Calculated properties

Nb3O14SbSr4 (Cm, #8) by HSE06 hybrid DFT (remark: doubtful: it includes the strain energy of another functional's geometry) → energy of mixing from Sr2Nb2O7 and Sr2Sb2O7 in the Cmc21 structure -5.693 meV/atom